First-principles data

compound & case & method & remark & ⁷¹Ga quadrupole coupling C_Q (eQV_zz/h) [MHz] \\
\hline
glassy InGaZnO4 & Ga atom (bonded to 5 O; 3.43 Å from the defect) at an O vacancy holding two H (charge 0; as two H on metals; the missing O was bonded to 2 In, 1 Ga and 1 Zn; nearest metals Ga at 2.1 Å, In at 2.2 Å, Zn at 2.3 Å, In at 2.5 Å and Zn at 3.2 Å) & HSE06 on r2SCAN geometries & such values missed their lab check; a learned potential made the glass; the sign means little, as η is near 1 & 14.1 \\